DFT results

Crystal  Symmetry  Method  Wavenumber of the most intense infrared band [cm^-1]  Band strength A of the most intense IR absorption [km/mol]  sum of infrared (IR) band intensities [km/mol]  Highest LO frequency of the IR-active modes [cm^-1]
NaCaBe2(BO3)2F  Cc  DFT (r2SCAN)  1239  1237  9492  1421
hexagonal Dy3FeGaS7  P6_3, hexagonal  r2SCAN and HSE06  198  1864  5277  405
orthorhombic Mg2GeO4  Imma, orthorhombic  DFT (r2SCAN)  368  1132  4284  797
monoclinic SnS2O6F2  P2_1/c, monoclinic  r2SCAN+rVV10 and r2SCAN  1212  1612  7209  1357
trigonal Y2AlF9  P-3m1, trigonal  DFT (r2SCAN)  578  1281  4421  694
monoclinic Ba5SrO6  C2/m, monoclinic  DFT (r2SCAN)  115  2300  8790  418
Y2MnSnO6  R3  r2SCAN+U and HSE06  417  1725  7829  649
CuMgCoF6  C2/c  r2SCAN+U and HSE06  396  523  2192  594
orthorhombic Fe3(BO3)2  Pnnm, orthorhombic  r2SCAN+U and HSE06  1261  2749  8353  1402
triclinic Pb2VO2F5  P-1, triclinic  DFT (r2SCAN)  869  1603  5196  953
alpha-CsSO2F  Pnma  DFT (r2SCAN)  1175  672  1480  1231
rhombohedral MgCdO2  R-3m, rhombohedral  DFT (r2SCAN)  318  1557  2546  599
monoclinic CaV(PO4)2  C2/m, monoclinic  r2SCAN+U and HSE06  909  3498  14220  1221
monoclinic BaMoO3(SeO3)  P2_1/c, monoclinic  DFT (r2SCAN)  668  1159  6438  919
half-Heusler NbFeSb  -  DFT (r2SCAN)  266  3772  3978  358
monoclinic wolframite-type CuWO4  -  PBEsol+U  755  1499  6441  924
Ag2MnGeSe4  Pmn21  r2SCAN+rVV10 and PBEsol+U  256  195  1079  287
tetragonal Ca3Mn2O6  I4/mmm, tetragonal  r2SCAN+U and HSE06  643  4657  10830  822
monoclinic Hg3ZrSe2Cl6  P2_1/c, monoclinic  r2SCAN+rVV10 and r2SCAN  279  644  2878  333
orthorhombic Ca2ScGaS5  Cmc2_1, orthorhombic  DFT (r2SCAN)  241  779  4556  423
perovskite SmTiO3  -  r2SCAN+U and HSE06  359  879  5069  685
orthorhombic RbFeS2  Immm, orthorhombic  r2SCAN+rVV10 and HSE06  316  340  657  406
tetragonal Sr5Ag2O8  I4/mmm, tetragonal  DFT (r2SCAN)  527  2904  7475  600
monoclinic Pb2CdO2Cl2  C2/m, monoclinic  r2SCAN+rVV10 and r2SCAN  287  960  3058  522